First-principles data

| crystal | space group | case | functional | result |
|---|---|---|---|---|
| monoclinic HfO2 | P21/c | Ti on Hf's site next to interstitial Li, charge -1, spin 1, about C1 symmetry, nucleus: Hf with 7 O at 2.06 to 2.25 Å, 3.53 Å from the atom with the most spin | HSE | spin-up minus spin-down electron count in the atom's Voronoi cell 0.003 electrons; d-orbital spin population in the atom's PAW sphere 0.003 electrons |
| 3C-SiC | - | platinum substituting for silicon, 3C polytype, charge +1, spin 1/2, about C1 symmetry, nucleus: Si with 4 C at 1.86 to 1.88 Å, 3.12 Å from the atom with the most spin | DD-PBE0 on HSE06 geometries | spin-up minus spin-down electron count in the atom's Voronoi cell 0.017 electrons |